| Crystal | Symmetry | Case | Method | Electron affinity [eV] |
|---|---|---|---|---|
| rock salt sodium fluoride(001) surface | No. 225 | 9.3 Å film | SCAN | 0.7 |